Computed values

## reaction of H<sub>2</sub>O<sub>2</sub> with In(OH)<sub>2</sub>(NH<sub>2</sub>)(H<sub>2</sub>O) in water to give In(OH)<sub>2</sub>(ONH<sub>2</sub>)(H<sub>2</sub>O) and H<sub>2</sub>O, 1 M in pure H2O, no dissociation, no explicit solvent waters
DLPNO-CCSD(T)/CBS//B3LYP-D4 plus ωB97M-V/SMD solvation results
remark: checked against only a few measurements
Gibbs energy of reaction at 25 °C: -72.5 kJ/mol

## hydroxylated m-HfO<sub>2</sub>(-111) (2.3 terminal OH and 2.3 μ-OH per nm²), band of the bend of OH bonded to two Hf (the 3rd highest in wavenumber of 5 such; one mode per cell) at the reacting site after the step O-H* + HfCl4 → O-HfCl3* + HCl, A<sub>cell</sub> = 1.3 nm²
r2SCAN+rVV10 results
remark: not checked against measurements; the product may have lower forms
infrared intensity (per cell, field normal to the surface): 71 km/mol